Crystal; Space group; lab value; Method; Result
ordered Mg0.5Zn0.5F2; Cmmm, No. 65; -; r2SCAN; "density 4.09 g/cm³; energy above competing phases 2 meV/atom; cohesive energy 4.33 eV/atom"
TaW4; I4/m; -; r2SCAN; "density 18.73 g/cm³; energy above competing phases 3 meV/atom; cohesive energy 8.05 eV/atom; states at Fermi level 0.35 per eV per atom"
AsOPrZn; P4/nmm, No. 129; -; r2SCAN; "density 6.57 g/cm³; energy above competing phases -100 meV/atom"
alpha-CdO4S; Pmn2_1, No. 31; density = 4.691 g/cm³ (given as specific gravity); r2SCAN+rVV10; "density 4.82 g/cm³; energy above competing phases -111 meV/atom; cohesive energy 4.22 eV/atom"
C-type Lu2O7Si2; -; density = 6.23 g/cm³ (thortveitite type, monoclinic); r2SCAN; "density 6.24 g/cm³; energy above competing phases -20 meV/atom; cohesive energy 6.93 eV/atom"
CeHf6N9; R-3, No. 148; -; PBEsol; "density 10.02 g/cm³; energy above competing phases 99 meV/atom; states at Fermi level 0.52 per eV per atom"
AuF6K; R-3, No. 148; -; r2SCAN+rVV10; "density 5.23 g/cm³; energy above competing phases -135 meV/atom; cohesive energy 2.98 eV/atom"
AsLiPtS2; P2_1, No. 4; -; rev-vdW-DF2; "density 5.45 g/cm³; energy above competing phases 108 meV/atom"